{"compound": "Ru5Pt3Al8", "space_group": "Pm-3m", "method": "PBEsol", "index of refraction at 193 nm": 2.486, "193 nm extinction coefficient": 1.456}
{"compound": "CaSb", "space_group": "P63/mmc", "method": "r²SCAN", "index of refraction at 193 nm": 1.648, "193 nm extinction coefficient": 2.060}